First-principles data

Compound, Symmetry, System, Method, Remark, Result
SrCu3Sn4O12, Im-3, -, "Meep, on r2SCAN+U with the gap of HSE06", -, extinction ratio of the wire grid at 365 nm 0.1 dB; wire-grid transmittance T at λ = 365 nm 96 %
Cu2HfGa, "P6_3/mmc, hexagonal", "gap: HSE06, wavelength: 365, period: 100, width: 30, height: 150", "Meep, on PBEsol", -, extinction ratio of the wire grid at 365 nm 34.9 dB; wire-grid transmittance T at λ = 365 nm 65 %
Ti4Ga2CN, P-3m1, -, "Meep, on r2SCAN", -, extinction ratio of the wire grid at 365 nm 28.0 dB; wire-grid transmittance T at λ = 365 nm 65 %
AgCr2Se4, Fd-3m, -, "Meep, on r2SCAN", -, extinction ratio of the wire grid at 365 nm 23.7 dB; wire-grid transmittance T at λ = 365 nm 67 %
Ho6ErS8, "Fm-3m, cubic", -, "Meep, on r2SCAN", -, extinction ratio of the wire grid at 365 nm 1.8 dB; wire-grid transmittance T at λ = 365 nm 89 %
Hf2CS MAX phase, "P6_3/mmc, hexagonal", -, "Meep, on r2SCAN", -, extinction ratio of the wire grid at 365 nm 20.6 dB; wire-grid transmittance T at λ = 365 nm 66 %
CuHg2Se3, "Imm2, orthorhombic", -, "Meep, on r2SCAN", -, extinction ratio of the wire grid at 365 nm 13.4 dB; wire-grid transmittance T at λ = 365 nm 68 %
Ba2Mg6Pb3, "P-62m, hexagonal", -, "Meep, on r2SCAN", -, extinction ratio of the wire grid at 365 nm 27.0 dB; wire-grid transmittance T at λ = 365 nm 69 %
face-centered cubic cobalt, -, -, "Meep, on r2SCAN", -, extinction ratio of the wire grid at 365 nm 32.8 dB; wire-grid transmittance T at λ = 365 nm 69 %
Sc3SiTe2, "C2/m, monoclinic", -, "Meep, on r2SCAN+rVV10", -, extinction ratio of the wire grid at 365 nm 23.0 dB; wire-grid transmittance T at λ = 365 nm 67 %
alpha-Sr2VO4, -, -, "Meep, on r2SCAN+U with the gap of HSE06", -, extinction ratio of the wire grid at 365 nm 0.1 dB; wire-grid transmittance T at λ = 365 nm 96 %
ZrFe3Ge2, "P6_3/mmc, hexagonal", -, "Meep, on r2SCAN", -, extinction ratio of the wire grid at 365 nm 25.4 dB; wire-grid transmittance T at λ = 365 nm 65 %
YZr3N4, "Pm-3m, cubic", -, "Meep, on r2SCAN", -, extinction ratio of the wire grid at 365 nm 4.8 dB; wire-grid transmittance T at λ = 365 nm 75 %
Mg3Ni2Hg2, "Cmmm, orthorhombic", -, "Meep, on r2SCAN+rVV10", -, extinction ratio of the wire grid at 365 nm 25.4 dB; wire-grid transmittance T at λ = 365 nm 71 %
Sc3TaN4, "P6_3/mmc, hexagonal", -, "Meep, on r2SCAN", -, extinction ratio of the wire grid at 365 nm 21.9 dB; wire-grid transmittance T at λ = 365 nm 67 %
Y2AlGe3, "Pnma, orthorhombic", "gap: HSE06, wavelength: 365, period: 100, width: 30, height: 150", "Meep, on PBEsol", -, extinction ratio of the wire grid at 365 nm 36.2 dB; wire-grid transmittance T at λ = 365 nm 66 %
Zr2Se, P63/mmc, -, "Meep, on r2SCAN", -, extinction ratio of the wire grid at 365 nm 29.1 dB; wire-grid transmittance T at λ = 365 nm 65 %
Tl3FeCl5, I4/mcm, -, "Meep, on r2SCAN with the gap of HSE06", -, extinction ratio of the wire grid at 365 nm 0.0 dB; wire-grid transmittance T at λ = 365 nm 96 %
Cd3Mn2Te5, "I-4m2, tetragonal", -, "Meep, on r2SCAN with the gap of HSE06", -, extinction ratio of the wire grid at 365 nm 19.6 dB; wire-grid transmittance T at λ = 365 nm 71 %
Li4Hg3Pb, "P4/mmm, tetragonal", -, "Meep, on r2SCAN+rVV10", -, extinction ratio of the wire grid at 365 nm 18.2 dB; wire-grid transmittance T at λ = 365 nm 73 %
murdochite-type Ni6MnO8, -, -, "Meep, on r2SCAN+U with the gap of HSE06", -, extinction ratio of the wire grid at 365 nm 0.4 dB; wire-grid transmittance T at λ = 365 nm 96 %
Ti3NbMn3, "P-6m2, hexagonal", -, "Meep, on r2SCAN", -, extinction ratio of the wire grid at 365 nm 32.5 dB; wire-grid transmittance T at λ = 365 nm 66 %
vysotskite (palladium(II) sulfide), -, "gap: own, wavelength: 365, period: 100, width: 30, height: 150", "Meep, on r2SCAN", -, extinction ratio of the wire grid at 365 nm 27.9 dB; wire-grid transmittance T at λ = 365 nm 65 %
LiCu2O2, Pnma, "gap: own, wavelength: 365, period: 100, width: 30, height: 150", "Meep, on r2SCAN with the gap of VASP's r2SCAN+rVV10", -, extinction ratio of the wire grid at 365 nm 14.5 dB; wire-grid transmittance T at λ = 365 nm 71 %
YPd12Bi3, "P4/mmm, tetragonal", -, "Meep, on r2SCAN", -, extinction ratio of the wire grid at 365 nm 25.7 dB; wire-grid transmittance T at λ = 365 nm 67 %
U3Ni3Sn4, I-43d, -, "Meep, on r2SCAN", -, extinction ratio of the wire grid at 365 nm 33.1 dB; wire-grid transmittance T at λ = 365 nm 64 %
Ti3Ni2In, P4/mmm, -, "Meep, on r2SCAN", -, extinction ratio of the wire grid at 365 nm 35.4 dB; wire-grid transmittance T at λ = 365 nm 65 %
PrPtIn, "P-62m, hexagonal", -, "Meep, on r2SCAN", -, extinction ratio of the wire grid at 365 nm 31.1 dB; wire-grid transmittance T at λ = 365 nm 66 %
AgZn3V4O12, "R-3, rhombohedral", -, "Meep, on r2SCAN+U with the gap of HSE06", -, extinction ratio of the wire grid at 365 nm 15.6 dB; wire-grid transmittance T at λ = 365 nm 74 %
Sc2Cu5Al5, "Pmmm, orthorhombic", "gap: HSE06, wavelength: 365, period: 100, width: 30, height: 150", an index that was given by hand, with an index that was given by hand, extinction ratio of the wire grid at 365 nm 23.4 dB; wire-grid transmittance T at λ = 365 nm 69 %; film n at 365 nm 1.35; thin-film extinction coefficient (k) at λ = 365 nm 2.97
Ho4GaS3, "Pm-3m, cubic", -, "Meep, on r2SCAN", -, extinction ratio of the wire grid at 365 nm 13.5 dB; wire-grid transmittance T at λ = 365 nm 63 %
BiNiO3, P21/c, -, "Meep, on r2SCAN", -, extinction ratio of the wire grid at 365 nm 7.5 dB; wire-grid transmittance T at λ = 365 nm 79 %